According to r²SCAN, an O atom (bonded to 3 In and 1 Ga; 3.84 Å from the defect) at an O vacancy (charge 0; the missing O was bonded to 3 In; nearest metals In at 1.7 Å, In at 2.1 Å, In at 2.4 Å, Ga at 2.9 Å and Ga at 3.5 Å) in amorphous InGaZnO4 (cooled at 3 K/ps) (remark: not checked against measurements; a learned potential made the glass; with the core hole its sign may differ) has an initial-state O 1s core-level binding energy shift relative to the O average in the defect-free film of 0.34 eV and an O 1s BE shift (initial state only, same atom, defective minus pristine) of -0.18 eV.